Sr3LiSbO6 (space group #167), neutral vacant Sr site (Va_Sr), 44-atom host supercell
functional: DFT-PBE
mean outward relaxation of the nearest neighbours around the defect: 0.149 Å
maximum atomic displacement in the host lattice: 0.615 Å

GeTiO4 (space group F-43m), neutral Ti vacancy, 24-atom cell
functional: DFT-PBEsol
remark: doubtful
maximum site-projected spin moment: 0.724 μ_B